First-principles data

PBEsol predicts that the band of the O-H stretch of hydrogen-bonded OH bonded to Ge (the higher in wavenumber of 2 such; one mode per cell) at the reacting site after the step Ge-O-H* + Hf(NMe2)4 → Ge-O-Hf(NMe2)3* + HNMe2 (earlier: GeCl4 binds at O-H and loses Cl as HCl, then H2O replaces the grafted group's Cl with OH, releasing HCl (three times)) on α-cristobalite SiO2(101) with 4.9 single silanols per nm² (1.6 nm² cell) (remark: not checked against measurements; the product may have lower forms) has an absolute IR intensity A per cell (E-field perpendicular to the surface) of 9.0 km/mol.